DFT results

We ran PET-OMat-S+D3(BJ) (machine-learned potential) on Y$_2$Sc$_2$InN$_5$ in R3m and found that its G$_{Hill}$ is 115.0 GPa, its E$_{Hill}$ is 284.1 GPa, its C$_{11}$ is 347.1 GPa, its C$_{12}$ is 105.9 GPa, its C$_{13}$ is 90.67 GPa and its C$_{33}$ is 344.4 GPa.

We ran EAM (force field) on Pd$_2$Ni$_3$ in R$\bar{3}$m and found that its G$_{Hill}$ is 50.86 GPa, its E$_{Hill}$ is 136.8 GPa, its C$_{11}$ is 229.2 GPa, its C$_{12}$ is 111.6 GPa, its C$_{13}$ is 96.81 GPa and its C$_{33}$ is 251.1 GPa.

We ran PET-OMat-S (machine-learned potential) on Fe2PtNi5 in Pmm2 and found that its G$_{Hill}$ is 93.09 GPa, its E$_{Hill}$ is 230.8 GPa, its Poisson's ratio ν$_H$ in the Hill approximation is 0.240, its polycrystalline P-wave velocity is 5.058 km/s, its transverse acoustic velocity v$_T$ in polycrystalline form is 2.960 km/s and its Debye temperature Θ$_D$ from the average sound velocity is 430.1 K.

When rock-salt KCl in Fm-3m is calculated with r2SCAN+rVV10, the G$_{Hill}$ is 10.99 GPa, the E$_{Hill}$ is 28.16 GPa, the C$_{11}$ is 53.44 GPa, the C$_{12}$ is 5.43 GPa and the C$_{44}$ is 6.11 GPa. In experiments on KCl (Fm-3m), the shear modulus is 9.51 GPa (NaCl structure, polycrystal, 298 K, Voigt-Reuss-Hill average of single-crystal constants, from single-crystal elastic constants), the Young's modulus is 24 GPa (298 K, forged single crystal), the C11 is 40.69 GPa (NaCl type, single crystal, 298 K, adiabatic), the C12 is 6.6 GPa (single crystal, 300 K, adiabatic) and the C44 is 6.27 GPa (sylvite, single crystal, 298 K).

When Al$_3$AsSb$_2$ in Imm2 is calculated with PET-OMAD-S (machine-learned potential), the G$_{Hill}$ is 30.85 GPa and the E$_{Hill}$ is 78.17 GPa.

When ordered GaP$_{0.8}$As$_{0.2}$ in R3m is calculated with GFN1-xTB (tight binding), the G$_{Hill}$ is 37.36 GPa, the E$_{Hill}$ is 94.38 GPa, the C$_{11}$ is 122.3 GPa, the C$_{12}$ is 42.39 GPa, the C$_{13}$ is 34.50 GPa and the C$_{33}$ is 130.6 GPa.

When delafossite silver indium oxide is calculated with GGA-PBEsol, the G$_{Hill}$ is 31.62 GPa, the E$_{Hill}$ is 87.43 GPa, the C$_{11}$ is 170.5 GPa, the C$_{12}$ is 73.09 GPa and the C$_{13}$ is 90.65 GPa.

We ran PET-MAD-S 1.6 (machine-learned potential) on Hg$_2$ZnTe$_3$ in I$\bar{4}$m2 and found that its G$_{Hill}$ is 15.56 GPa, its E$_{Hill}$ is 41.54 GPa, its C$_{11}$ is 66.19 GPa, its C$_{12}$ is 22.32 GPa, its C$_{13}$ is 36.18 GPa and its C$_{33}$ is 56.18 GPa.